{"compound": "amorphous Al2O3 with 7.2 OH per nm²", "system": "reaction [C6H6N]* + AlMe2(OiPr) → Me* + [C6H6N]AlMe(OiPr) (AlMe2(OiPr) = isopropoxodimethylaluminium) at a full inhibitor layer of aniline (bound by aniline + OH* → C6H6N* + H2O; 4.5 per nm²), 1.11 nm² cell", "method": "r2SCAN+rVV10", "remark": "an unconfirmed saddle; one patch of a glass that a learned potential made; the slab has a lower form", "shorter of the two reacting Al-N distances at the TS [Å]": 1.99, "longer forming-or-breaking Al-N distance at the TS [Å]": 2.09, "shorter of the two reacting C-Al distances at the TS [Å]": 2.08, "longer forming-or-breaking C-Al distance at the TS [Å]": 2.45}